First-principles data

| compound | symmetry | method | result |
|---|---|---|---|
| CaPdSb | Pnma | r²SCAN | solar absorptivity of a planar surface 55 %; luminous transmittance in daylight (200 nm film) 0.0 % |
| BaTe6 | P4/mmm | r2SCAN+rVV10 | solar absorptivity of a planar surface 26 %; plasmonic quality factor −ε_1/ε_2 at 633 nm 7.27; reflectance (633 nm) 65 % |
| B3IrNb | Cmcm | r²SCAN | solar absorptivity of a planar surface 42 %; plasmonic quality factor −ε_1/ε_2 at 450 nm 0.04; reflectance (450 nm) 56 %; ΔR between polarizations at 450 nm 5 points |
| BaPPt | P-6m2 | r2SCAN+rVV10 | solar absorptivity of a planar surface 48 %; plasmonic quality factor −ε_1/ε_2 at 633 nm 0.70; reflectance (633 nm) 57 % |
| As2Hf | Pnma | r2SCAN+rVV10 | solar absorptivity of a planar surface 48 %; plasmonic quality factor −ε_1/ε_2 at 633 nm 0.00; reflectance (633 nm) 49 %; luminous transmittance in daylight (10 nm film) 20 %; ΔR between polarizations at 633 nm 3 points |
| Hf2NH2 | P-3m1 | r2SCAN+rVV10 | solar absorptivity of a planar surface 30 %; plasmonic quality factor −ε_1/ε_2 at 633 nm 0.66; reflectance (633 nm) 67 %; ΔR between polarizations at 633 nm 15 points |
| GeMg2Ni3 | R-3m | r²SCAN | solar absorptivity of a planar surface 37 %; plasmonic quality factor −ε_1/ε_2 at 532 nm 0.40; reflectance (532 nm) 53 %; luminous transmittance in daylight (10 nm film) 32 %; ΔR between polarizations at 532 nm 17 points; E_p,mid/E_p,max of the three principal plasma energies 0.52 |
| orthorhombic GeNi | Pnma | r²SCAN | solar absorptivity of a planar surface 44 %; plasmonic quality factor −ε_1/ε_2 at 633 nm 0.00; reflectance (633 nm) 57 %; luminous transmittance in daylight (10 nm film) 21 %; ΔR between polarizations at 633 nm 12 points; E_p,mid/E_p,max of the three principal plasma energies 0.95 |
| Li12Zn3Al3Sn2 | R3m | r²SCAN | solar absorptivity of a planar surface 38 %; plasmonic quality factor −ε_1/ε_2 at 800 nm 1.24; reflectance (800 nm) 71 %; luminous transmittance in daylight (10 nm film) 50 %; ΔR between polarizations at 800 nm 7 points |
| CaInPd | Pnma | r²SCAN | solar absorptivity of a planar surface 36 %; plasmonic quality factor −ε_1/ε_2 at 633 nm 0.57; reflectance (633 nm) 60 %; luminous transmittance in daylight (10 nm film) 34 % |
| CuGa8Pt3 | Pm-3m | r²SCAN | solar absorptivity of a planar surface 23 %; plasmonic quality factor −ε_1/ε_2 at 532 nm 0.83; reflectance (532 nm) 60 %; luminous transmittance in daylight (10 nm film) 44 %; ΔR between polarizations at 532 nm 0 points |
| BLuRh3 | Pm-3m | r2SCAN+rVV10 | solar absorptivity of a planar surface 48 %; plasmonic quality factor −ε_1/ε_2 at 633 nm 0.00; reflectance (633 nm) 53 %; luminous transmittance in daylight (10 nm film) 16 %; ΔR between polarizations at 633 nm 0 points; imaginary part of the interband dielectric function averaged over 800–2500 nm 14.8 |
| AlC2Ta2Zr | P63/mmc | r²SCAN | solar absorptivity of a planar surface 47 %; plasmonic quality factor −ε_1/ε_2 at 633 nm 0.00; reflectance (633 nm) 51 %; ΔR between polarizations at 633 nm 3 points; E_p,mid/E_p,max of the three principal plasma energies 1 |
| C6GaSiSr2 | P-6m2 | r²SCAN | solar absorptivity of a planar surface 50 %; plasmonic quality factor −ε_1/ε_2 at 800 nm 0.76; reflectance (800 nm) 56 %; luminous transmittance in daylight (10 nm film) 54 %; ΔR between polarizations at 800 nm 37 points |
| AcGaO | R-3m | r2SCAN+rVV10 | solar absorptivity of a planar surface 66 %; plasmonic quality factor −ε_1/ε_2 at 1064 nm 0.00; reflectance (1064 nm) 39 %; luminous transmittance in daylight (10 nm film) 45 %; ΔR between polarizations at 1064 nm 13 points; E_p,mid/E_p,max of the three principal plasma energies 1 |
| HfCuSi2 | P4/nmm | r2SCAN+rVV10 | solar absorptivity of a planar surface 44 %; plasmonic quality factor −ε_1/ε_2 at 633 nm 0.00; reflectance (633 nm) 56 % |
| BaBi2Zn | I4/mmm | r2SCAN+rVV10 | solar absorptivity of a planar surface 51 %; plasmonic quality factor −ε_1/ε_2 at 633 nm 0.00; reflectance (633 nm) 37 % |
| Y4Ni2Zn3 | P2/m | r²SCAN | solar absorptivity of a planar surface 40 %; plasmonic quality factor −ε_1/ε_2 at 633 nm 0.20; reflectance (633 nm) 54 %; luminous transmittance in daylight (10 nm film) 30 %; ΔR between polarizations at 633 nm 3 points; imaginary part of the interband dielectric function averaged over 800–2500 nm 38.1 |
| pyrite-type RhTe2 | - | r²SCAN | solar absorptivity of a planar surface 51 %; plasmonic quality factor −ε_1/ε_2 at 250 nm 1.00; reflectance (250 nm) 60 %; luminous transmittance in daylight (10 nm film) 22 %; ΔR between polarizations at 250 nm 0 points |
| H4Lu4N | P3m1 | r2SCAN+rVV10 | solar absorptivity of a planar surface 52 %; plasmonic quality factor −ε_1/ε_2 at 633 nm 0.19; reflectance (633 nm) 37 %; luminous transmittance in daylight (10 nm film) 61 %; ΔR between polarizations at 633 nm 13 points |
| CaGaZn | P-6m2 | r²SCAN | solar absorptivity of a planar surface 35 %; plasmonic quality factor −ε_1/ε_2 at 633 nm 0.43; reflectance (633 nm) 73 %; luminous transmittance in daylight (10 nm film) 29 %; ΔR between polarizations at 633 nm 20 points; E_p,mid/E_p,max of the three principal plasma energies 0.57 |
| AuCs2 | I4/mmm | r2SCAN+rVV10 | solar absorptivity of a planar surface 71 %; plasmonic quality factor −ε_1/ε_2 at 1064 nm 0.45; reflectance (1064 nm) 52 %; luminous transmittance in daylight (10 nm film) 92 %; ΔR between polarizations at 1064 nm 15 points |
| IPt2ScTe4 | P3m1 | r2SCAN+rVV10 | solar absorptivity of a planar surface 54 %; plasmonic quality factor −ε_1/ε_2 at 633 nm 0.00; reflectance (633 nm) 47 %; ΔR between polarizations at 633 nm 4 points |
| PSnSr | P4/nmm | r²SCAN | solar absorptivity of a planar surface 56 %; plasmonic quality factor −ε_1/ε_2 at 532 nm 0.00; reflectance (532 nm) 39 %; luminous transmittance in daylight (10 nm film) 43 %; ΔR between polarizations at 532 nm 9 points |
| BaCd2Pd2 | I4/mmm | r²SCAN | solar absorptivity of a planar surface 39 %; plasmonic quality factor −ε_1/ε_2 at 633 nm 0.26; reflectance (633 nm) 53 %; luminous transmittance in daylight (10 nm film) 31 %; ΔR between polarizations at 633 nm 15 points; imaginary part of the interband dielectric function averaged over 800–2500 nm 31.2 |
| NiAs-type BiPt | P63/mmc | r2SCAN+rVV10 | solar absorptivity of a planar surface 29 %; spectrally averaged (400–700 nm) volume-normalised absorption of a small nanosphere in water 17.0 μm² per μm³ |
| LiMg2Ga | Fm-3m | r²SCAN | solar absorptivity of a planar surface 35 %; plasmonic quality factor −ε_1/ε_2 at 250 nm 3.03; reflectance (250 nm) 81 %; luminous transmittance in daylight (10 nm film) 5 % |
| AgPPd5 | P4/mmm | r²SCAN | solar absorptivity of a planar surface 38 %; plasmonic quality factor −ε_1/ε_2 at 633 nm 0.26; reflectance (633 nm) 57 %; luminous transmittance in daylight (10 nm film) 27 %; ΔR between polarizations at 633 nm 10 points; E_p,mid/E_p,max of the three principal plasma energies 1 |
| Sr3In11 | Immm | r²SCAN | solar absorptivity of a planar surface 31 %; plasmonic quality factor −ε_1/ε_2 at 633 nm 0.29; reflectance (633 nm) 64 %; luminous transmittance in daylight (10 nm film) 16 %; ΔR between polarizations at 633 nm 5 points; E_p,mid/E_p,max of the three principal plasma energies 0.99 |
| Ca2InPd | Fm-3m | r²SCAN | solar absorptivity of a planar surface 29 %; plasmonic quality factor −ε_1/ε_2 at 555 nm 1.55; reflectance (555 nm) 65 %; luminous transmittance in daylight (10 nm film) 67 %; ΔR between polarizations at 555 nm 0 points |
| Ge2Pd2Sr | I4/mmm | r²SCAN | solar absorptivity of a planar surface 40 %; plasmonic quality factor −ε_1/ε_2 at 532 nm 0.31; reflectance (532 nm) 44 %; luminous transmittance in daylight (10 nm film) 50 %; ΔR between polarizations at 532 nm 26 points |
| ZrNiP | P63/mmc | r²SCAN | solar absorptivity of a planar surface 52 %; plasmonic quality factor −ε_1/ε_2 at 633 nm 0.00; reflectance (633 nm) 44 %; ΔR between polarizations at 633 nm 6 points; E_p,mid/E_p,max of the three principal plasma energies 0.84; luminous transmittance in daylight (10 nm film) 31 % |